At the LAK on r2SCAN geometries level, an O atom (bonded to 2 In and 1 Ga; to 3 In and 1 Ga without the defect; 3.04 Å from the defect) at an O vacancy (charge 0; the missing O was bonded to 2 In, 1 Ga and 1 Zn; nearest metals Ga at 2.0 Å, Zn at 2.5 Å, In at 2.6 Å, In at 2.9 Å and Zn at 3.3 Å) in a-InGaZnO4 at a low density of 4.75 g/cm³ (remark: such values missed their lab check; a learned potential made the glass) shows a quadrupole coupling C_Q of ¹⁷O of 4.89 MHz.